DFT results

With optB88-vdW on rev-vdW-DF2 geometries, we obtain for an ordered monolayer of the sulfonic acid C6H6O3S (R-SO3H → RSO3* + ½ H2, R = phenyl) on clean NiAl(110) surface (3.46 molecules/nm², 2 per cell) (remark: not checked against measurements) a monolayer formation energy per molecule from the uncoated substrate and the vapor (negative values favorable) of -2.35 eV.
Calculations on the etch step Cl2(g) → Cl (on a further Ge) + Cl (on a further Si), with the surface's Si-Ge parted (the first reaction of Cl2 near the Ge-Si back bond of (*Ge)(*Si)(*SiH)GeH) on H-terminated Si$_{0.5}$Ge$_{0.5}$(100)-(2×1) with one H per dimer atom (at a site with one Ge that starts bonded to H at 1.54, Si at 2.40, Si at 2.46 and Ge at 2.44 Å, 1.22 nm² cell) with transition-state theory on rev-vdW-DF2//r2SCAN+rVV10 (remark: r2SCAN+rVV10 missed its lab check on barriers; another bond may react more easily; one random arrangement of the alloy) yield a log10 reaction rate (s⁻¹ per free site, from gas, 1 Torr, 25 °C) of 3.0, a log10 reaction rate (s⁻¹ per free site, from gas, 1 Torr, 250 °C) of 2.7, a log10 reaction rate (s⁻¹ per free site, from gas, 1 Torr, 600 °C) of 2.7, a log10 of the rate constant in s⁻¹ for reaction from the adsorbed state at 25 °C of 7.4, a log10 of the rate constant in s⁻¹ for reaction from the adsorbed state at 250 °C of 9.4 and a log10 of the rate constant in s⁻¹ for reaction from the adsorbed state at 600 °C of 10.4.
With RPBE//rev-vdW-DF2, we obtain for the reaction Ru(C2H5)Cp(CO)2* + H* → RuCp(CO)2* + C2H6* on Ru(10-15) precovered with 11.8 H per nm² (1.69 nm² cell) an activation barrier with respect to the separately adsorbed reactants of 0.27 eV.
Calculations on an ordered monolayer of the sulfonic acid C12H26O3S (R-SO3H → RSO3* + H*, R = dodecyl, H* on a surface anion) on bare rutile SnO$_2$(110) (3.11 molecules/nm², 2 per cell) with optB88-vdW on rev-vdW-DF2 geometries (remark: this kind of calculation missed its lab check; sensitive to the slab's thickness; such changes were mostly too negative) yield a ΔWF upon coating (vacuum-level offset, band bending not included) of -1.49 eV.
With GGA-PBEsol, we obtain for a 5-atom Mn cluster on bare RuO2(110) (unreacted with the surface) (remark: the same calculation in r2SCAN+rVV10 missed its lab check; rests on an intact structure that is metastable against reacting with the surface; the slab's magnetism may be an artefact) a flat-lying to heaped or upright conversion energy of 0.64 eV.
With RPBE + transition-state theory with a kT/h prefactor, we obtain for a C DB with three Si nearest neighbours near the interface of SiO$_2$/4H-SiC, polar faces (0.8 Å into the 4H-SiC from interface 2, the C face, (000-1), of 4H-SiC against SiO2, total charge 0, reaction: C-H + H2O → C-OH + H2) (remark: one path at one site in one model; not checked against measurements) a common logarithm of the forward rate coefficient in s⁻¹, with zero-point correction, at 125 °C of -64.1, a common logarithm of the forward rate coefficient in s⁻¹, with zero-point correction, at 400 °C of -32.4, a log10 of the backward rate constant in s⁻¹, including ZPE correction, at 125 °C of -37.3 and a log10 of the backward rate constant in s⁻¹, including ZPE correction, at 400 °C of -16.6.
With HISS, we obtain for a N–Zn defect pair ($\mathrm{N_{O}}$–$\mathrm{Zn_{Ga}}$) in InGaZnO$_4$ (IGZO) (P2/m, #10) (ordered-cation cell, O site, neighbours 2 Ga + 2 Zn, d$_{avg}$ = 1.99 Å, M = 2 μB (q = +2), M = 1 μB (q = +1), metastable at q = +2) (remark: one charge is never the lowest (negative U); this method missed its lab check) a (+1/+2) charge transition level above the VBM of 1.67 eV and a (+1/+2) charge transition level below the CBM of 2.37 eV.
Calculations on an O atom (bonded to 2 In and 2 Zn; 2.52 Å from the defect) at an O vacancy with one H 2.2 Å away (charge -1; as H on metal; the missing O was bonded to 2 In and 1 Zn; the metals nearest to the vacant site are In at 1.6 Å, Zn at 1.7 Å, In at 2.4 Å, Ga at 3.3 Å and In at 3.5 Å) in amorphous indium gallium zinc oxide with an atomic ratio of In:Ga:Zn = 3:1:1 with r²SCAN (remark: not checked against measurements; a learned potential made the glass; it may ionize in a larger cell; metals trap two of the electrons, and in HSE06 such forms are almost never as stable as charge +1; without the cell's charged background, about 0.2 eV higher per unit of positive charge; with the core hole its sign may differ) yield an initial-state O 1s binding energy relative to the average for oxygen in the defect-free film of -0.35 eV and an initial-state chemical shift of the O 1s XPS binding energy from the same atom's defect-free value of -0.24 eV.
With ωB97X-D3(BJ), we obtain for the transition state of the gas-phase abstraction In(CH3)3 + O → In(CH2)(CH3)2 + OH (triplet path) a breaking C–H bond length of 1.32 Å, a Mayer bond order of the breaking C–H bond of 0.50, a bond-forming O···H distance of 1.18 Å and a MBO(O···H) for the bond being formed of 0.48.
With one-shot HSE06 on r2SCAN+rVV10 orbitals and geometries, we obtain for a free-standing (111) slab of monoclinic (P21/c) ZrO$_2$ with 6 cation layers (bare film, 1 Zr replaced by La with 1 H at interstitial sites per 49 Å², dopants one cation layer below the surface) (remark: the same calculation in r2SCAN+rVV10 missed its lab check) a segregation energy, E(La at site) − E(La at slab centre) of -0.909 eV per La.
Calculations on 2H-WS2 (P63/mmc) with Os on 4.17% of the W sites (7.7×10²⁰ cm⁻³) (bulk layered crystal, periodic array of neutral dopants, at the undoped r2SCAN+rVV10 lattice, site symmetry mm2, no spin-orbit coupling) with HSE06 on r2SCAN+rVV10 geometries (remark: not checked against measurements) yield a doping-induced energy shift of the fourth-lowest CBM-derived level of 0.031 eV, a spectral weight fraction of the fourth-lowest component of the split conduction band edge of 17 %, a shift on doping of the fifth-lowest level into which the conduction band edge splits of 0.336 eV and a spectral weight of the fifth-lowest level into which the conduction band edge splits of 9 %.
Calculations on MoCl$_5$ on C-type (bixbyite) In$_2$O$_3$(111) after fluorination to 3.4 bridging F per square nanometre (coverage 0.56 per nm², reacted: split into MoOCl4 (with O from the surface, on F and In) and Cl (on In), 1 Mo-Cl bond opened) with HSE06-D3//r2SCAN+rVV10 (remark: not checked against measurements; other products may be lower) yield a reactive adsorption energy relative to the gas-phase molecule (negative = exothermic) of -4.09 eV.
Calculations on In_As close to the HfO$_2$–InAs(001) interface, InAs In-terminated (5.0 Å into the InAs from interface 2, the lower cation-terminated (001) face of InAs against HfO2, at a site bonded to 4 In) with HSE (remark: one site in one model; its depth differs with its charge) yield a net spin moment of the cell at charge +4 of 0.00 Bohr magnetons, a nearest-neighbour distance of the In atom (In–As), q = +4 of 2.826 Å and an IAO charge on the indium atom (q = +4) of 0.17 e.
Calculations on a N–Sn defect pair ($\mathrm{N_{O}}$–$\mathrm{Sn_{Ga}}$) in beta-gallia (charge +1, spin 1/2, on the Ga site with 6 O at a mean 2.00 Å and the O site with 3 Ga at a mean 1.87 Å, about Cs symmetry, nucleus: Ga with 4 O at 1.82 to 1.89 Å, 3.46 Å from the atom with the most spin, mean of 2 alike) with PBEsol on HSE06 geometries (remark: the isotropic part lacks core polarization) yield a Fermi contact term for ⁶⁹Ga of -10.9 MHz and a Ga-69 dipolar hyperfine constant A$_{dip}$ (A∥ = A$_{iso}$ + 2A_dip) of 0.42 MHz.
Calculations on an O atom (bonded to 2 Ga; 2.30 Å from the defect) at an O vacancy holding one H (charge +1; as H on metal; the missing O was bonded to 3 Ga; nearest metals Ga at 1.8 Å, Ga at 2.1 Å, Ga at 2.9 Å, Ga at 3.1 Å and Ga at 3.7 Å) in amorphous ternary oxide containing gallium and zinc in a mole ratio of 5 to 1 with r²SCAN (remark: not checked against measurements; a learned potential made the glass; includes a lasting rearrangement of the glass; without the cell's charged background, about 0.2 eV higher per unit of positive charge; with the core hole its sign may differ) yield an initial-state O 1s binding energy relative to the average for oxygen in the defect-free film of -0.68 eV and an initial-state chemical shift of the O 1s XPS binding energy from the same atom's defect-free value of 0.29 eV.
With harmonic transition-state theory on optB88-vdW//rev-vdW-DF2, we obtain for the reaction HCOOH* → HCOO* + H* on Ir(100) (remark: the same calculation in rev-vdW-DF2 missed its lab check on barriers) a log10(k$_f$/s⁻¹) at 200 °C of 10.9, a log10(k$_f$/s⁻¹) at 300 °C of 11.2, a log10(k$_f$/s⁻¹) at 400 °C of 11.5, a log10 k$_b$ (s⁻¹ per site, unit coverages) at 300 °C of 4.2 and a log10 of the fraction of gas-phase collisions with the surface that lead to reaction at 300 °C of 0.0.
Calculations on the reaction Fe(acac)2* + F* + Sn(acac)2(g) → Fe(acac)3* + SnF(acac)(g) at a top Fe atom (originally bonded to 5 F) on FeF$_3$(01$\bar{1}$2) (5-fold-coordinated site) (1.33 nm² surface cell) with rev-vdW-DF2//r2SCAN+rVV10 (remark: not checked against measurements; a state may be metastable; crowded by its periodic images) yield a reaction energy ΔE for taking up the ligand of 0.90 eV.
Calculations on the reaction of adsorbed Rh(CH$_2$CHCH$_2$)(CO)$_2$ with adsorbed O to give adsorbed Rh(CH$_2$CHCH)(CO)$_2$ and adsorbed OH on Rh(211) pre-covered with 7.5 O atoms per nm² (surface cell area 1.07 nm²) with harmonic transition-state theory on r2SCAN+rVV10//rev-vdW-DF2 (remark: the same calculation in rev-vdW-DF2 missed its lab check on clean surfaces' barriers; the layer rearranges into a higher form than its reference, and a lower one may exist; the slab's lower magnetic state isn't used; may be too fast, as any rise to the separated fragments isn't counted) yield a log10(k$_f$/s⁻¹) at 200 °C, per site at unit coverages of 1.6, a log10(k$_f$/s⁻¹) at 300 °C, per site at unit coverages of 3.6 and a log10(k$_f$/s⁻¹) at 400 °C, per site at unit coverages of 5.0.
Calculations on a La–Cu defect pair ($\mathrm{La_{Hf}}$–$\mathrm{Cu_{i}}$) in monoclinic hafnium dioxide (P2$_1$/c, #14) (charge +1, spin 1/2, about C1 symmetry, nucleus: La with 7 O at 2.23 to 2.46 Å, part of the defect, 3.07 Å from the atom with the most spin) with r2SCAN on HSE06 geometries yield an atomic spin population (Voronoi partitioning) of -0.002 electrons.
With r2SCAN+rVV10, we obtain for OH adsorbed on bare WC(0001), ending in W (coverage 1.14 per nm², reacted: split into O (on W) and H (on W), 1 O-H bond opened) (remark: this method missed its lab check; other products may be lower) a reactive adsorption energy relative to the gas-phase molecule (negative = exothermic) of -5.88 eV.
Calculations on the aqueous oxidation of the Si-P bond of Si(OH)3-PH2 (a cluster model of phosphorus-doped silicon) by HO2⁻ (3 more waters included explicitly, 1 mol dm⁻³ etchant, oxidation proceeds stepwise) with r2SCAN-D4/SMD//B3LYP-D4 (remark: this method missed its lab check) yield a ΔG of the product complex vs. separated reactants (25 °C) of -423.4 kJ mol⁻¹.
With rev-vdW-DF2, we obtain for the band of the antisymmetric deformation of CH3 bonded to C (mixed with the antisymmetric deformation of CH3 bonded to N; 3 modes per cell) at the reacting site before the step N-Hf(NH2)(NEtMe)2* + NH3 → N-Hf(NH2)2(NEtMe)* + HNEtMe (earlier: Hf(NEtMe)4 binds at N-H and loses NEtMe as HNEtMe, then NH3 replaces the grafted group's NEtMe with NH2, releasing HNEtMe) on β-Si$_3$N$_4$(0001) with NH$_2$ and NH coverages of 6.0 and 6.0 nm⁻² (cell area 1.5 nm²) (remark: not checked against measurements) an IR intensity per cell from the dynamic dipole normal to the surface of 6.6 km/mol.
With PBEsol on HSE06 geometries, we obtain for an As–Hf defect pair ($\mathrm{As_{Si}}$–$\mathrm{Hf_{Si}}$) in α-quartz silicon dioxide (charge 0, spin 1/2, about C1 symmetry, nucleus: Si with 4 O at 1.61 to 1.62 Å, 3.11 Å from the atom with the most spin) (remark: this charge is never the stable one; the isotropic part lacks core polarization) a ²⁹Si isotropic hyperfine coupling constant of -18.8 MHz and an anisotropic HF interaction constant b for ²⁹Si (defined by A∥ = a + 2b) of -2.72 MHz.
Calculations on Au on Si's site next to S on Si's site in diamond cubic Si (Fd-3m) (net spin 2 μB at charge +1 and 1 μB at charge 0) with HSE06 + one-dimensional multiphonon theory (remark: the spin is unsure; from an extrapolated curve; other routes probably dominate; depends on where the coupling is taken; such values missed their lab check badly, and real capture can be far faster) yield an electron trapping cross-section at room temperature, direct multiphonon mechanism, trap charge +1 before capture of 3.7e-21 cm², an electron trapping cross-section at 150 K, direct multiphonon mechanism, trap charge +1 before capture of 5.5e-24 cm², an electron trapping cross-section at 450 K, direct multiphonon mechanism, trap charge +1 before capture of 1e-19 cm², a direct multiphonon rate coefficient for electron capture at room temperature into the defect with initial charge q = +1 of 7.7e-14 cm³/s and an activation energy of the electron capture cross-section near 300 K, charge state +1 of 0.23 eV.
Calculations on YCoGe2 (Cmcm) ((100) top surface, current along [001], single crystal with fully diffuse surfaces) with r2SCAN + a Boltzmann size-effect model (remark: not checked against measurements; its bulk resistivity comes from a calculation that missed its lab check) yield a thin-film resistivity at 295 K and 5 nm thickness of 21.9 μΩ cm, a thin-film resistivity at 295 K and 10 nm thickness of 18.2 μΩ cm and a thin-film resistivity at 295 K and 20 nm thickness of 16.1 μΩ cm.
With LAK on r2SCAN geometries, we obtain for a Ga atom (bonded to 4 O; 3.84 Å from the defect) at an O vacancy with one H 3.4 Å away (charge -1; as H on metal; the missing O was bonded to 2 In, 1 Ga and 1 Zn; the metals nearest to the vacant site are In at 1.5 Å, In at 1.8 Å, In at 2.6 Å, In at 2.8 Å and Ga at 3.4 Å) in amorphous indium gallium zinc oxide with an atomic ratio of In:Ga:Zn = 2:3:1 (remark: such values missed their lab check; a learned potential made the glass; metals trap two of the electrons, and in HSE06 such forms are almost never as stable as charge +1) a NQCC C_Q for Ga-71 of 19.4 MHz.
Calculations on a near-interface N vacancy complexed with 2 H atoms for Si$_3$N$_4$ on the polar faces of GaN (1.4 Å deep in GaN, interface 1, Ga-face (0001) GaN/Si$_3$N$_4$) with HISS (remark: one site in one model; one charge is only metastable; its depth differs with its charge; the same calculation in HSE06 missed its lab check) yield an E(+1/0) − E$_V$, with E$_V$ of GaN of 4.09 eV.
Calculations on Hf/Pt(111) (single adatom, B step, triangular microfacet) with transition-state theory on RPBE with PBEsol's prefactor (remark: the same calculation in r2SCAN+rVV10 missed its lab check on barriers; a lower route may have been missed; the adatom is metastable, as it's lower once it enters or rearranges the surface; only a scale, as the barrier is under 3 kT) yield a terrace hopping rate per path at 400 °C of 1.2e+11 s⁻¹.
With DD-PBE0 on HSE06 geometries, we obtain for P on Si's site next to interstitial F in 4H-SiC (P63mc) (4H polytype, charge +1, spin 1/2, on the quasi-cubic site of Si, about C1 symmetry, nucleus: C with 1 P at 1.80 Å and 3 Si at 1.89 to 1.93 Å, 2.65 Å from the atom with the most spin) (remark: this charge is never the stable one) a ¹³C isotropic hyperfine parameter a$_{iso}$ of 14.9 MHz, a dipolar part of the ¹³C hyperfine interaction, (A∥ − A$_{iso}$)/2 of 2.90 MHz and an atomic spin population (Voronoi partitioning) of 0.025 electrons.
With optB88-vdW//rev-vdW-DF2, we obtain for the reaction Ru(PF$_3$)$_2$* → Ru(PF$_3$)* + PF$_3$* on Ru/Si-terminated CsCl-type RuSi(110) precovered with 14.4 Si per nm² (surface cell area 0.97 nm²) (remark: the same calculation in rev-vdW-DF2 missed its lab check on clean surfaces' barriers; the barrier may be too high, as the path starts above the reactants' lowest state; the surface itself rearranges; the clean surface was searched harder than the layer; it binds differently on the clean surface; the clean surface's value is doubtful) a change in apparent activation energy relative to the clean surface, both measured from the gas phase of -0.66 eV.
With GGA-PBEsol, we obtain for Mn_5 on clean β-Mo$_2$N(001) (most favorable adsorption geometry found, cluster unreacted with the surface) (remark: the same calculation in r2SCAN+rVV10 missed its lab check; rests on an intact structure that is metastable against reacting with the surface) a binding energy per atom relative to isolated adatoms (positive = bound) of 0.38 eV, a detachment energy of one atom to an isolated adatom of 0.44 eV, a binding energy per atom relative to free atoms (positive = bound) of 3.74 eV and a dissociation energy into adsorbed 3-atom and 2-atom clusters of 1.13 eV.
Calculations on a single Nb adatom on bare NiSi(010), in the setting Pnma, whose b is the shortest axis with r2SCAN+rVV10 (remark: this method missed its lab check on barriers; the adatom is only metastable, as it can enter the surface; the thin slab distorts; the surface is metastable, as it has a lower form) yield a minimum activation energy for surface diffusion by hopping of 1.999 eV.